Calculated properties

YPt2Al in P63/mmc was studied in PET-MAD-S 1.6 (machine-learned potential), where its bulk modulus B equals 118 GPa.

Within PET-OMat-S (machine-learned potential), TiNi₅ in C2/m is found to have a formation energy per atom of -0.3 eV/atom.

Within SevenNet-0 (machine-learned potential), BaAgPSe₄ in I4̄ is found to have an atomic volume of 33 Å³/atom.

BiVSe₄ in C2/m (same cell size and shape as BiTaSe₄) was studied in rev-vdW-DF2, where its mean nearest-neighbour distance equals 2.585 Å and its average V-site bond length (6 nearest neighbors) equals 2.544 Å.

In₆Al₂P₃As₅ in R3m was studied in DFT-HSE06, where its calculated Eg (direct) equals 1.000 eV.

C26H10F4S4 in P21/c (at 0.5 GPa) was studied in HSE06+D3(BJ), where its calculated Eg (direct) equals 2.804 eV and its mh* (harmonic average over directions) equals 4.774 mₑ.

Within DFT-HSE06, MgIn₇La₄Pt₂Li₂ in P1 is found to have a calculated band gap of 0.0 eV.

Within DFT-r2SCAN, RuAl₃ in P6₃/mmc (under biaxial strain of -2% in the (112̄0) plane) is found to have an atomic volume of 15 Å³/atom.

Within rev-vdW-DF2, Sn₂SeTe in Pmn2₁ (+0.8% strain applied along the [100] axis) is found to have an atomic volume of 30 Å³/atom.

HgZnSeTe in Pmn2₁ was studied in DFT-HSE06, where its calculated Eg (direct) equals 0.556 eV.

Within r2SCAN+D3(BJ), dicopper telluride in P4/nmm is found to have a volumetric mass density of 8.416 g/cc, a mean nearest-neighbour distance of 2.618 Å, an a of 4.067 Å, a unit-cell parameter c of 6.077 Å and a smallest separation between any copper atom and another atom of 2.577 Å. Measurements on Cu2Te (hexagonal, P6/mmm) find a density of 7.34 g/cm³.

Fe3Ni4Si in I4/mmm was studied in DFT-PBEsol, where its bulk modulus B equals 209 GPa.

AuAgCo6In4 in P3m1 was studied in DFT-r2SCAN, where its net spin moment equals 0.8 Bohr magnetons per atom.

Ca2PtNi3P4 in P-4m2 was studied in PET-OMat-S (machine-learned potential), where its stiffness matrix element C44 equals 62.56 GPa, its νH equals 0.335, its polycrystalline longitudinal sound velocity equals 5.404 km/s, its polycrystalline transverse sound velocity equals 2.691 km/s and its Debye temperature derived from elastic moduli equals 363.0 K.

Mo3GaC2 in P63/mmc was studied in SevenNet-0 (machine-learned potential), where its atomic volume equals 12 Å³/atom.

Al₄As₃Sb in P4̄m2 was studied in PET-OMAD-S (machine-learned potential), where its bulk modulus B equals 61 GPa.

Within optB88-vdW, Ti2NbMoS8 in Pmm2 (+2% uniaxial strain along [100]) is found to have a density of electronic states g(E) within roughly 0.4 eV on either side of the Fermi level of 0.514 states/eV per atom.

Within DFT-r2SCAN, A15 Nb₃Si (under biaxial strain of -2.4% in the (111) plane) is found to have a density of electronic states g(E) within roughly 0.2 eV on either side of the Fermi level of 1.148 states/eV per atom, an E_strained − E_unstrained of 18.50 meV/atom and a mean in-plane normal stress in the tension-positive convention of -7.824 GPa.

Within DFT-r2SCAN, SrPtGa2Si in I4mm is found to have a calculated band gap of 0.0 eV.

Within HSE12s, Mn₅Ir₄ in I4/mmm (remark: not the ground state) is found to have a calculated band gap of 0.0 eV.

Within GW (G0W0 from r2SCAN), C₅H₅ClIN in P2₁/m (-1.5% strain applied along the [001] axis) is found to have a calculated band gap of 4.6 eV.

Within PBEsol+DMFT, BaCdMnZn₂As₂O₂ in I4mm (same cell size and shape as BaSrMnZn₂As₂O₂) is found to have a largest local d moment surviving at long times in the paramagnet of 4.651 μB and a largest instantaneous d-electron local moment of 4.685 μB.

Within DFT-PBEsol, Cr₄NbGa₃ in I4/mmm is found to have a density of electronic states g(E) within roughly 0.2 eV on either side of the Fermi level of 0.677 states/eV per atom, an electron spin polarization in an energy window around EF of 15.01 % and a maximum spin magnetic moment on a single atom of 2.131 μB.

Within r2SCAN+D3(BJ)-ATM, C₆H₆N₂O₂ in Pna2₁ (pressurized to 2 GPa) (remark: doubtful) is found to have a mh* (harmonic average over directions) of 4.704 mₑ.

Within DFT-r2SCAN, KAu2AsO4 in I222 is found to have a bulk modulus B of 34 GPa.

tungsten monocarbide in P2₁3 was studied in RPA@r2SCAN, where its total-energy difference E − E_P4/nmm equals 507.1 meV/atom.

InGa₆As₇ in R3m (under biaxial strain of -2.4% in the (0001) plane) was studied in DFT-HSE06, where its a equals 3.957 Å, its unit-cell parameter c equals 70.42 Å, its volumetric mass density equals 5.517 g/cc, its mean nearest-neighbour distance equals 2.442 Å, its shortest As–X distance (X in the first shell) equals 2.433 Å and its maximum first-shell bond length around arsenic equals 2.625 Å.

Within MACE-MPA-0 (machine-learned potential), Cr₂FeGaN in P4/mmm (under biaxial strain of +1.2% in the (001) plane) is found to have an atomic volume of 11 Å³/atom.

Within DFT-r2SCAN, Cs3SeO4F in I4/mcm is found to have an a of 8.118 Å, a unit-cell parameter c of 12.28 Å, a volumetric mass density of 4.601 g/cc and a mean nearest-neighbour distance of 2.246 Å.

CaZn2O3 in Immm (on the lattice of SrZn2O3) was studied in MGGAC, where its calculated Eg (direct) equals 2.539 eV.

B₄P₃As in P3m1 was studied in rMGGAC, where its average electron effective mass equals 0.34 mₑ.

monoclinic AlNbO4 in C2/m (+1.5% uniaxial strain along [010]) was studied in DFT-PBEsol (remark: doubtful), where its average electron effective mass equals 1.27 mₑ.